Calculated properties

compound; symmetry; case; theory; result
AlInO7Zn4; P6_3/mmc; -1.6% uniaxial strain along [1-100]; HSE06@PBE; theoretical direct gap Eg,dir 3.058 eV
ReSTe; F-43m; +3% uniaxial strain along [110]; HSE06 hybrid DFT; theoretical direct gap Eg,dir 0.924 eV
AsFO; Cc; +2% biaxial strain in the (100) plane; r2SCAN+D3(BJ); theoretical direct gap Eg,dir 4.749 eV
BiO3Sr; P2_1/c; +3% biaxial strain in the (010) plane; HSE06 hybrid DFT; "theoretical direct gap Eg,dir 1.984 eV; median of the optical transition energies 5.432 eV"
I2MgO2Sr2; C2/m; -; DD-r2SCANH; theoretical direct gap Eg,dir 5.608 eV
FrRbK2Cl4; P2/m; -; WC; theoretical direct gap Eg,dir 4.641 eV
LuMg3N3O3Y2; C2/m; on the lattice of Mg3LuSc2N3O3; r2SCAN meta-GGA; theoretical direct gap Eg,dir 1.016 eV
B2C8HgN8; P-3m1; on the lattice of ZnB2C8N8; HSE06+D3(BJ); theoretical direct gap Eg,dir 6.165 eV